We ran HSE06 on CuPO3 in C2/m and found that its calculated direct band gap is 3.15 eV and its calculated band gap with SOC is 3.06 eV.

We ran HSE06 on LaPtI in P-3m1 and found that its calculated direct band gap is 1.51 eV, its calculated band gap with SOC is 1.25 eV and its calculated minimum vertical band gap in the presence of SOC is 1.42 eV.